According to LDA, Pb2Fe2OS2F2 (I4/mmm, tetragonal) has a net magnetic moment of 0.88 μB/atom.
At the PBEsol level, Mg5Se4Te (R3m, rhombohedral) shows a static dielectric constant of 7.5.
At the r2SCAN level, Ba3In2WO9 (P-3m1, trigonal) shows a calculated band gap of 2.85 eV.
According to HSE06, Cd2PdPtH8 (C2/m) has a calculated band gap of 0.00 eV.
At the PET-OMat-S+D3(BJ) (machine-learned potential) level, CdGa4Sb4Te (R3m) shows an elastic constant C44 of 20.40 GPa, a Poisson's ratio (Hill average) of 0.282, a longitudinal speed of sound in a polycrystal of 3.755 km/s, a transverse speed of sound in a polycrystal of 2.070 km/s and an elastic Debye temperature of 221.3 K.
At the TPSSh level, AlBP2 (P-4m2, tetragonal) (at p = 8 GPa) shows a calculated smallest direct gap of 1.271 eV.
At the r2SCAN+rVV10 level, Mg3BeC8 (Immm, orthorhombic) shows a mean distance from Be to its 2 nearest neighbours of 1.967 Å.
According to PBEsol, WMoIrCo (Pmmm) (on the lattice of WMoIrPt) has a density of states within about 0.2 eV of the Fermi level of 0.700 states/eV per atom, a mean Fermi velocity of 4.919 10⁵ m/s and a largest spin moment on one atom of 0.000 μB.
At the HSE06 level, BaAuZn2Ga (I4mm) (remark: doubtful: it includes the strain energy of another functional's geometry) shows a formation energy of -0.41 eV/atom.
At the PBEsol level, CaCo2SiP (I4mm, tetragonal) shows an elastic constant C33 of 194.3 GPa, an elastic constant C44 of 107.7 GPa, a Drude plasma energy (mean over directions) of 3.595 eV, a Drude plasma energy (in the basal plane) of 3.381 eV, a Drude plasma energy (along c) of 3.990 eV and a resistivity times mean free path, ρλ (mean over directions) of 13.46 10⁻¹⁶ Ω m².
At the r2SCAN level, Pt2Ag5 (C2/m, monoclinic) shows a lattice constant a of 9.125 Å, a lattice constant b of 4.075 Å, a lattice constant c of 6.287 Å, a density of 13.30 g/cm³, a mean distance to the nearest neighbour of 2.816 Å and a β of the conventional cell of 96.83 °.
According to HISS, In2Al2P3As (P3m1, trigonal) (in the Ga2Al2P3As lattice) has a calculated band gap of 1.83 eV.